r2SCAN with HSE06 band edges predicts that the 6H-SiC(000-1)–La2Ni3 interface (remark: this method failed its lab check) has an n-type SBH of 0.96 eV and a p-type SBH of 1.95 eV. r²SCAN gives a crystalline NbW gate electrode on a-ZrO2, with 2 O/nm² at the interface (remark: a learned potential made the glass; this method failed its lab check) an eWF of 3.858 eV.